rhombohedral HgZnSSe [R3m, no. 160] was studied in DFT-PBE (remark: doubtful: the gap is so narrow that the bands may be inverted), where its hole effective mass (harmonic mean over directions) equals 0.078 m_e.
Within PBE+U, monoclinic NaNi$_2$AgF$_7$ [C2/c, no. 15] is found to have a theoretical band gap on the k-point mesh, which may exceed the true gap (0 if below 0.1 eV) of 0.49 eV.
CdZn4Te5 [I-4m2] was studied in PET-OMAD-S (machine-learned potential), where its E$_f$ equals -0.39 eV atom⁻¹.
Within GW (G₀W₀@PBE), orthorhombic Ga$_3$AlPAs$_3$ [Amm2, no. 38] (+1.6% uniaxial strain along [010]) is found to have a theoretical E$_g$^dir of 1.319 eV.
Within HSE06@PBE, trigonal Ge$_2$SbBiTe$_5$ [P3m1, no. 156] is found to have a theoretical VBM–CBM gap of 0.66 eV.
Within MACE-MPA-0 (machine-learned potential), trigonal GaIn$_2$P$_2$As [P3m1, no. 156] is found to have a cell volume per atom of 25.7 Å³ per atom.
rhombohedral YAl$_3$O$_6$ [R3, no. 146] was studied in DFT-PBE, where its CBM effective mass equals 0.44 m_e.
Within SCAN, rhombohedral Fe$_2$Co [R32, no. 155] (-2.25% biaxial strain in the (0001) plane) is found to have a near-Fermi-level density of states (DOS, window half-width ≈ 0.2 eV) of 1.295 states/eV per atom.
hexagonal Au$_4$InBi [P$\bar{6}$m2, no. 187] (at 8 GPa) was studied in DFT-PBE, where its near-Fermi-level density of states (DOS, window half-width ≈ 0.2 eV) equals 0.344 states/eV per atom.
Within AM05, Rb2Sn2O3 [R-3m] (remark: doubtful: the differences between the cells may be largely numerical noise or rounding) is found to have a CBM effective mass of 0.33 m_e.
Cr3Si-type Nb$_3$Pt (-1.5% biaxial strain in the (111) plane) was studied in DFT-PBE, where its near-Fermi-level density of states (DOS, window half-width ≈ 0.2 eV) equals 1.210 states/eV per atom.
hexagonal LaScO$_3$ [P6$_3$/mmc, no. 194] (+2% uniaxial strain along [0001]) was studied in DFT-PBEsol, where its ε$_s$ equals 19.9. In the lab, unstrained LaScO3 (Pnma) shows a static permittivity of 30 (298 K).
thiospinel NiCo$_2$S$_4$ (+1.6% uniaxial strain along [110]) was studied in DFT-PBEsol, where its cell volume per atom equals 13.9 Å³ per atom.
A 2D form of SnZnTe$_2$ was studied in LAK, where its CBM effective mass equals 0.35 m_e.
orthorhombic VTaO$_4$ [Pnc2, no. 30] was studied in PET-OMat-S (machine-learned potential), where its cell volume per atom equals 11.4 Å³ per atom.
orthorhombic SiO$_2$ [Ama2, no. 40] (+2% biaxial strain in the (100) plane) was studied in WC, where its hole effective mass (harmonic mean over directions) equals 4.135 m_e, its strain energy per atom equals 2.016 meV/atom and its mean in-plane stress σ$_∥$ (positive = tensile) equals 1.190 GPa.
Within PET-MAD-S 1.6 (machine-learned potential), CdHgTe2 [P-6m2] (started as P-6m2) is found to have a cell volume per atom of 34.5 Å³ per atom.
A 2D form of TiSe$_2$ was studied in rev-vdW-DF2, where its near-Fermi-level density of states (DOS, window half-width ≈ 0.2 eV) equals 0.299 states/eV per atom.
SrCaC2O6 [Pmc21] was studied in DFT (LDA), where its CBM effective mass equals 1.09 m_e.
orthorhombic TaNb$_3$AsP$_3$ [Pmm2, no. 25] (-0.75% uniaxial strain along [100]) was studied in DFT-PBEsol, where its strain energy per atom equals 0.789 meV/atom and its σ (uniaxial, tension positive) equals -1.909 GPa.
Within HSEsol, cubic CaMgFeH$_6$ [F$\bar{4}$3m, no. 216] (-1.5% biaxial strain in the (110) plane) is found to have a theoretical VBM–CBM gap of 3.92 eV.
A sheet of WMoTe2S2 (+1.2% biaxial strain in its plane) was studied in optB88-vdW, where its theoretical VBM–CBM gap equals 0.00 eV.
Within DFT-PBE, vacancy-ordered double perovskite Cs2WCl6 [Fm-3m] is found to have a bulk modulus K of 9 GPa.
rock-salt SnSe [Fm$\bar{3}$m, no. 225] was studied in PET-MAD-S 1.6 (machine-learned potential), where its polycrystalline shear modulus in the Voigt-Reuss-Hill approximation equals 25.99 GPa, its aggregate Young's modulus Y (VRH) equals 66.53 GPa, its elastic stiffness constant C$_{11}$ equals 118.0 GPa, its elastic stiffness constant C$_{12}$ equals 16.65 GPa, its elastic stiffness constant C$_{44}$ equals 16.04 GPa and its Hill-averaged Poisson ratio equals 0.280. Experimentally, SnSe (α, Pnma) has a shear modulus of 16 GPa, a Young's modulus of 39 GPa and a Poisson's ratio of 0.22.
Si4CGe3 [Amm2] was studied in PBE+D3(BJ), where its cell volume per atom equals 18.3 Å³ per atom.
Li2Al2Se3Te [C2] was studied in DFT-PBE, where its density equals 3.531 g cm⁻³, its average distance from each atom to its closest neighbor equals 2.487 angstrom, its a equals 12.53 angstrom, its lattice constant b equals 5.996 angstrom, its c lattice constant equals 6.113 angstrom and its angle β between the conventional lattice vectors a and c equals 117.7 deg.
Within DFT-PBEsol, trigonal MgZnO$_2$ [P3m1, no. 156] (-1.5% uniaxial strain along [0001]) is found to have an a of 3.283 angstrom, a c lattice constant of 5.053 angstrom, a density of 4.284 g cm⁻³, an average distance from each atom to its closest neighbor of 1.972 angstrom, a shortest Mg–X distance (X in the first shell) of 1.964 angstrom and a longest Mg–neighbour distance in the first coordination sphere of 1.987 angstrom.
Al5PAs4 [R3m] was studied in PET-MAD-S 1.6 (machine-learned potential), where its bulk modulus K equals 70 GPa.
Within r2SCAN+D3(BJ), TlGaSSe [P-6m2] is found to have a theoretical VBM–CBM gap of 0.29 eV.
Within DFT-PBEsol, orthorhombic Hf$_2$TiVN$_4$ [Cmmm, no. 65] (-1% biaxial strain in the (001) plane) is found to have a net magnetic moment μ of 0.11 μB per atom.
orthorhombic Co$_4$Pt$_2$TiNiAl$_8$ [Imm2, no. 44] was studied in optB88-vdW, where its near-Fermi-level density of states (DOS, window half-width ≈ 0.4 eV) equals 0.542 states/eV per atom.
Within DFT-PBEsol, a 2D form of TiZrSe$_2$Te$_2$ (on the lattice of HfZrSe2Te2) is found to have a WF of 5.20 eV.